Computed values

RPBE + harmonic transition-state theory on rescaled r²SCAN geometries and vibrations run on Ta4N5 in I4/m, tetragonal, fluorine interstitial migration, migration through the N site with F kicking out its occupant, in the [001] direction of maximum diffusivity, HF/H2 atmosphere at 1 bar per gas, extrapolated from infinite dilution without compound formation (remark: not checked against measurements; one hop wasn't confirmed by a DFT saddle, so a barrier may be higher) finished: base-10 logarithm of the permeability in atoms per meter per second at 100 °C = -62.8, base-10 logarithm of the permeability in atoms per meter per second at 400 °C = -26.8, base-10 logarithm of the permeability in atoms per meter per second at 800 °C = -10.0
PBEsol run on OH-covered monoclinic HfO2(-111) (2.3 terminal OH nm⁻², 2.3 bridging OH nm⁻²), band of the O-H stretch of OH bonded to Hf (one mode per cell) at the reacting site before the step O-H* + AlMe3 → O-AlMe2* + CH4, supercell cross-section 1.3 nm² (remark: such values missed their lab check in r2SCAN+rVV10) finished: harmonic vibrational frequency = 3704 cm^-1
harmonic transition-state theory on r²SCAN+rVV10//rev-vdW-DF2 run on the reaction IrCl(CO)3* + H* → Ir(CO)3* + HCl* on Si-terminated IrSi(011) (axes b < a < c) precovered with 10.2 H per nm², 1.57 nm² cell (remark: the same calculation in rev-vdW-DF2 missed its lab check on clean surfaces' barriers; the layer rearranges into a higher form than its reference, and a lower one may exist; only an estimate, as no saddle converged; may be too fast, as any rise to the separated fragments isn't counted) finished: log₁₀(k_1/s⁻¹), forward step, per site with θ = 1 for each adsorbed reactant, T = 200 °C = -3.2, log₁₀(k_1/s⁻¹), forward step, per site with θ = 1 for each adsorbed reactant, T = 300 °C = -0.3, log₁₀(k_1/s⁻¹), forward step, per site with θ = 1 for each adsorbed reactant, T = 400 °C = 1.7
rev-vdW-DF2 run on H diffusion along the coincidence interface of Ir(111) with two sheets of graphene, commensurate 13:16 surface cells, θ = 13.9°, ε(graphene) = -0.5%, -0.5% (remark: the same calculation in r2SCAN missed its lab check; an idealized interface) finished: energy barrier for interstitial hydrogen migration parallel to [-101] = 0.06 eV, energy barrier for interstitial hydrogen migration parallel to [1-21] = 0.06 eV
LAK with a full core hole on r²SCAN geometries run on amorphous indium-gallium oxide (1:1 In:Ga), O atom (neighbours Ga at 1.83 Å (which has 4 O), Ga at 1.92 Å (4 O), Ga at 1.96 Å (3 O); 3.3 Å from the defect) at an O vacancy (charge 0; the missing O was bonded to 3 In and 1 Ga; nearest metals Ga at 1.6 Å, In at 2.1 Å, In at 2.6 Å, In at 2.6 Å and Ga at 3.6 Å) (remark: such values missed their lab check; a learned potential made the glass) finished: change in oxygen K-edge X-ray absorption onset energy from that of the same atom without the defect = -0.39 eV, O K-edge absorption centroid shift relative to the same atom without the defect = -0.02 eV
PBE0-D3(BJ)//ωB97X-D3(BJ) run on gas-phase ion-pair formation e⁻ + HfI(NMe2) → HfI⁻ + NMe2⁺ (rearranged) + e⁻ (remark: not checked against measurements) finished: 0 K thermochemical limit for the reaction = 9.09 eV
r²SCAN+rVV10//rev-vdW-DF2 run on reaction Ir(C2H4)2(acac)* → Ir(C2H4)2* + acac* on Ir(211) precovered with 7.7 CO per nm², 1.82 nm² cell, acac: acetylacetonate (remark: the same calculation in rev-vdW-DF2 missed its lab check on clean surfaces' barriers; the barrier may be too high, as the path starts above the reactants' lowest state; DFT didn't follow the whole path; it binds differently on the clean surface) finished: ΔE_TS relative to the clean surface (gas-phase reference for both) = 2.56 eV
r²SCAN+rVV10 run on amorphous GeS2, one CO molecule, at one cell's bottleneck, centred 2.46 Å from the nearest atom of the undisturbed glass, closest contact O to S 3.00 Å, at the transition state (remark: a learned potential made the glass) finished: highest harmonic eigenfrequency of the guest with the glass immobilised = 2180 cm^-1, rigid-host harmonic frequency ω of guest mode 2 (in descending order of frequency) = 190 cm^-1, rigid-host harmonic frequency ω of guest mode 3 (in descending order of frequency) = 110 cm^-1, harmonic vibrational frequency of the guest's 4th highest mode with the glass atoms frozen = 110 cm^-1, harmonic vibrational frequency of the guest's 5th highest mode with the glass atoms frozen = 100 cm^-1
r²SCAN+rVV10 run on (110) ZnF2 surface, ligand transfer F* + SiCl(CH3)3 → Cl* + SiF(CH3)3, which hands Cl to a top Zn atom (originally bonded to 5 F), 1.65 nm^2 surface supercell (remark: not checked against measurements) finished: energy of adsorption before the reaction step (negative if bound) = -1.13 eV, net reaction energy including product desorption, relative to the separated reactants = -0.50 eV, reaction energy before product desorption, relative to the separated reactants = -1.23 eV, desorption energy of the product molecule = 0.72 eV, reaction energy from the separated reactants to the separated products, in the surface's lowest form found = -0.65 eV
RPBE//r²SCAN+rVV10 run on bare GaSb(110) surface, reaction Zn(CH3)2(g) → ZnCH3* + CH3* (dissociative adsorption; ZnCH3 goes to the Sb atom and CH3 to the Ga atom) at two bonded surface atoms (bare Ga and bare Sb), periodic surface cell, 1.58 nm² (remark: r2SCAN+rVV10 missed its lab check on barriers) finished: activation energy with respect to the adsorbed reactant = 0.16 eV, TS energy vs. separated reactants = 0.49 eV, reverse barrier = 0.73 eV, energetic span of the reaction path (largest rise from any state to a later one) = 0.49 eV
PBEsol with a finer k-mesh on r²SCAN+rVV10 geometries run on a shorted capacitor of polar (Pca21) Hf0.5Zr0.5O2 (001) between Ti-ended TiN(111) electrodes, 8 cation planes thick, ordered alloy, rock-salt TiN strained to fit the film, abrupt single-domain model, polarization counted from cubic fluorite, with Ta in place of the metal of the electrode's first plane at its top interface, at the top electrode (remark: the same calculation in r2SCAN+rVV10 missed its lab check; includes any change in the interface's bonding) finished: change in electron Schottky barrier height on polarization reversal (P away from minus toward the electrode) = -0.30 eV
HSE06 run on B1 MgO, defect pair of a substitutional lithium impurity at the magnesium site and a substitutional gallium impurity at the magnesium site, charge -1, spin 1/2, about C2v symmetry, nucleus: O with 5 Mg at 2.02 to 2.10 Å, 2.34 Å from the atom with the most spin, mean of 2 alike (remark: this charge is never the stable one) finished: Fermi contact hyperfine coupling a_iso of ¹⁷O = -125 MHz, electron–nuclear dipolar coupling constant T for ¹⁷O (A∥ = A_iso + 2T) = -11.4 MHz, oxygen-17 quadrupole coupling constant (QCC) = -0.23 MHz, asymmetry parameter of the electric-field-gradient (EFG) tensor = 0.48, spin-up minus spin-down electron count in the atom's Voronoi cell = 0.083 electrons, s-projected spin magnetization within the atom's PAW sphere = 0.014 electrons
HSE06 run on monoclinic ZrO2 in P21/c, Si on Zr's site next to a vacancy of O, charge -1, spin 1/2, on the O site with 3 Zr at a mean 2.09 Å, about C1 symmetry, nucleus: O with 3 Zr at 2.06 to 2.12 Å, 2.89 Å from the atom with the most spin finished: integrated p spin density inside the atomic PAW sphere = 0.015 electrons
harmonic transition-state theory on r²SCAN+rVV10//rev-vdW-DF2 run on reaction HfCp2(NH)* → HfCp2* + NH* on Hf/N-terminated HfN(100) (remark: the same calculation in rev-vdW-DF2 missed its lab check on barriers; an adsorbate's ring lies on the surface, and has nearly left its metal; the barrier may be far too high, as the path may not begin at the reactant's lowest pose) finished: log10(k_f/s⁻¹) at 200 °C = -11.2, log10(k_f/s⁻¹) at 300 °C = -7.1, log10(k_f/s⁻¹) at 400 °C = -4.1
r2SCAN run on cubic Y2O3 in Ia-3, cubic, substitutional silicon impurity at the yttrium site, Y site, CN = 6 (O), d_avg = 2.28 Å, M = 0 μB (q = +1), 1 μB (q = 0) (remark: one charge is never the lowest (negative U); this method missed its lab check) finished: (0/+1) thermodynamic transition level above the valence band edge = 4.15 eV, (0/+1) thermodynamic transition level below the conduction band edge = 0.52 eV
HISS run on zinc blende InP in F-43m, cubic, substitutional osmium impurity at the indium site, total spin moment of 0 μB in the +1 charge state and 1 μB in the 0 charge state (remark: such values missed their lab check) finished: emission linewidth at 0 K for electron capture by the +1 charge state = 0.15 eV, emission bandwidth at 0 K for hole capture by a center of charge 0 = 0.15 eV
r²SCAN on HSE06 geometries run on HfZrO4 in Pc, monoclinic, defect pair of interstitial oxygen and a substitutional tungsten impurity at the hafnium site, polar orthorhombic phase, Hf and Zr in alternate (001) planes, charge -2, spin 1, about C1 symmetry, nucleus: O with 3 Zr at 2.07 to 2.87 Å, 1 Hf at 2.08 Å and 2 O at 2.29 to 2.37 Å, part of the defect, 3.17 Å from the atom with the most spin finished: oxygen-17 quadrupole coupling constant (QCC) = 1.77 MHz, spin-up minus spin-down electron count in the atom's Voronoi cell = 0.005 electrons
PBEsol run on TiN in Fm-3m, cubic, randomly placed B atoms on N sites, 24% of N sites, equivalent to 12.0 per 100 total lattice sites finished: RMS atomic displacement from lattice sites = 0.04 Å, peak principal strain w.r.t. the perfect crystal of equal volume, any cell, error up to 2 percentage points = 0.1 %
G0W0@ωB97X-D3(BJ)//ωB97X-D3(BJ) run on gaseous SnCl3(OAc), name: (acetato)trichlorotin (remark: not checked against measurements) finished: ionization energy of occupied level 20, counted from the highest, degenerate levels grouped = 34.8 eV
TASK run on oxygen vacancy near the a-Al2O3/β-Ga2O3(-201) interface, within a-Al2O3, 3.7 Å beyond interface 1, first shell of 3 Al (remark: one site in one model; a metastable level in HSE06; the same calculation in HSE06 missed its lab check) finished: charge transition level (CTL) +1/0 with the β-Ga2O3 VBM set to zero = 3.66 eV
HSE06 run on a Si vacancy near the interface of SiO2 on Si0.75Ge0.25(001) strained to Si, 2.2 Å into the Si0.75Ge0.25 from interface 1, at a site bonded to 1 Ge + 3 Si, Fermi level at the VBM of Si0.75Ge0.25, against Si (remark: one site in one model; not checked against measurements) finished: E_f (q = -2) = 3.71 eV
r2SCAN run on polar orthorhombic (Pca21) ZrO2 with Si on 3.12% of the cation sites and Sn on 3.12% of the cation sites, no applied stress, one SQS realization with cell contents Zr30SiSnO64 (remark: not checked against measurements) finished: direction-averaged optical permittivity = 4.95
ωB97M-V/C-PCM//B3LYP-D4 run on HF-mediated Mo–O bond scission in the MoO3 model cluster MoO2(OH)-OMoO2OH in water, no additional explicit waters, 1 M etchant, path with the incoming group binding the metal first (remark: this method missed its lab check; the metal has fewer neighbors than in many solids, so may react far more easily than its film; the metal may hold too few waters; ωB97M-V's barriers on metals are below measured ones; forms with a further bridge, which can be much lower, were left out) finished: effective activation Gibbs energy at 25 °C (maximum rise above the lowest preceding minimum, reactants included) = 48.3 kJ mol⁻¹, log10 of the reaction rate per bond in 1/s from the Eyring equation at 25 °C with 1 M etchant = 4.3
ωB97M-V/SMD//B3LYP-D4 run on H3O⁺-mediated In–P bond hydrolysis in In(OH)2(H2O)–PH2 (InP cluster model) in aqueous solution, extra explicit H2O: 3, etchant: 1 mol/L, reaction type: hydrolysis (remark: this method missed its lab check; includes the metal's uptake of water; the metal may hold too few waters) finished: electronic energy of the first transition state relative to the separated reactants (3 H transfers) = -10.2 kJ/mol, electronic energy of the intermediate relative to the separated reactants (with the bond whole and no new group other than water on the metal) = -77.4 kJ/mol, E_el(product complex) − E_el(separated reactants) = -75.3 kJ mol⁻¹